{"formula": "ordered Sn0.75Si0.75Ge0.5C", "sg": "P3m1", "xc": "r2SCAN+rVV10", "ΔE_f [eV atom⁻¹]": 0.5}